Computed values

Q: What does transition-state theory on ωB97M-V//r2SCAN+rVV10 give for the reaction O-H* + GeH4 → O-GeH3* + H2 on methylated amorphous SiO2 (a model of SiOCH), with 2.8 Si-CH3 and 1.4 OH per nm² (1.45 nm² cell, gas at 10 Pa) (remark: not checked against measurements; one patch of a glass that a learned potential made; the slab may have a lower form)?
A: The common logarithm of k_des in s⁻¹ for the volatile product at 250 °C is 12.4.

Q: What does transition-state theory on r2SCAN+rVV10 give for the reaction N-H* + MoO2Cl2 → N-MoO2Cl* + HCl at a full inhibitor layer of acetic acid (bound by AcOH + NH2* → C2H3O2* + NH3; 4.3 per nm²) on amorphous Si3N4, surface groups: 4.3 NH2/nm² + 4.3 NH/nm² (1.16 nm² cell, gas at 10 Pa) (remark: not checked against measurements; its edge-sharing tetrahedra may be unusually reactive; one patch of a glass that a learned potential made; the slab has a lower form; with estimated vibrations)?
A: The common logarithm of k_des in s⁻¹ for the volatile product at 400 °C is 12.3 and the log10 γ (γ = reaction probability per collision) at 400 °C is -7.5.